Calculated properties

[r2SCAN meta-GGA] Y3RuIn5 [P-62m]: number of electrons in occupied 5p states per In atom = 2.3, normalized first moment of the occupied In 5p projected density of states about E_F = -2.45 eV